1. Na$_{3}$CsCl$_{4}$ [Pm-3m]: r²SCAN+D3(BJ) (remark: doubtful: it includes the strain energy of another functional's geometry) energy of mixing from NaCl and CsCl in the Fm-3m structure 203.2 meV/atom